DFT results

Formula & Symmetry & Case & Method & Result \\
\hline
NaTiS2 & P-3m1 & - & HSE06 hybrid DFT & bulk modulus B 69 GPa \\
Hf$_{2}$N$_{6}$V$_{3}$Zr & P$\bar{6}$2m, no. 189 & - & MS-B86bl & density of states within about 0.4 eV of the Fermi energy 0.499 states/eV per atom \\
In$_{2}$Pd$_{6}$Sc & P$\bar{6}$2m, no. 189 & - & r2SCAN meta-GGA & theoretical density 10.12 g/cm3; average nearest-neighbor distance ⟨d$_{NN}$⟩ 2.691 Å; a-axis length 7.553 Å; c 3.031 Å; avg. NN distance at the In site (11 neighbors) 2.845 Å \\
AsPTa & P2/c, no. 13 & +1.6% uniaxial strain along [010] & GGA-PBEsol & volume per atom 17 A^3/atom \\